the gas-phase dissociation Y(NH2)(NMe2)2 → Y(NMe2)2 + NH2; CCSD(T)//ωB97X-D3(BJ) (remark: not checked against measurements); BDE(0 K): 4.14 eV
cubic Cu [#225], antimony on a lattice site (SbCu); PBEsol on r2SCAN geometries (remark: not checked against measurements); dissolution energy of Sb, referenced to bulk Sb: 0.75 eV
β-Ga2O3 [#12], molybdenum incorporated on the gallium sublattice (MoGa), charge +2, spin 1/2, on the Ga site with 6 O at a mean 2.00 Å, about Cs symmetry, nucleus: Mo with 6 O at 1.90 to 2.09 Å, part of the defect and with the most spin; r2SCAN on HSE06 geometries; net spin within the atom's Voronoi cell: 0.808 electrons
cubic ruthenium silicide RuSi [#221], uniaxial strain ⊥ (110), zero transverse strain; PBEsol (remark: not checked against measurements; in r2SCAN an instability sets in before the peak); ideal strength under uniaxial strain (first maximum of the true stress): 38.4 GPa; engineering tensile strain at peak stress: 24 %
(100) face of germanium in the 2×1 reconstruction, with each dimer passivated by one OH and one H and OH confined to one side of the row, etch step (*Ge)2(*GeH)Ge(OH) + H2O(g) → (*Ge)2Ge(OH)2 + *GeH2 (H2O breaking the Ge-Ge dimer bond), Ge with initial-state bonds to O at 1.80 Å and to Ge at 2.44, 2.45 and 2.51 Å, 2.51 Å bond cleaving, in a 1.28 nm² cell; HSE06-D3(BJ)//r2SCAN+rVV10 with a ωB97M-V cluster correction (remark: r2SCAN+rVV10 missed its lab check on barriers); forward barrier from the adsorbed state: 1.32 eV; ΔE‡ measured from the separated reactants: 0.70 eV; reverse activation barrier: 0.91 eV
θ-CuAl2 (112)[1-10] symmetric tilt grain boundary with Zn replacing Al, boundary loaded with 1.21 solute atoms per nm²; r2SCAN (remark: not checked against measurements; may include another fault beside the boundary; a lower structure may exist); E_seg (best site, relative to the matching site in bulk CuAl2, negative if bound): -0.32 eV
O/Ru(0001) at θ = 1/4 ML, hcp hollow sites, (2×2), band of the symmetric N-C stretch of CH3 bonded to N (4 modes per cell) at the reacting site after the step Hf(NMe2)4 → Hf(NMe2)3* + NMe2*, computational cell 1.0 nm² in area; r2SCAN+rVV10 (remark: such values missed their lab check in r2SCAN+rVV10; the product may have lower forms); harmonic vibrational frequency of the band's lowest mode: 905 cm-1; harmonic wave number of the uppermost mode in the band: 977 cm-1
first transition state in the aqueous oxidation of the Si-Si bond of Si(OH)3-Si(OH)3 (a cluster model of silicon) by H2O2, 3 further explicit waters, etchant at 1 mol/L, multistep oxidation; at this point: Si-O forms and H transfer; ωB97M-V/SMD//B3LYP-D4; Wiberg bond order between the central Si and the leaving Si: 0.80; charge of the central Si in Knizia's intrinsic atomic orbital scheme: 1.42 e; partial charge on the leaving silicon from intrinsic atomic orbital analysis: 1.43 e; Wiberg bond index of the forming Si–O bond: 0.32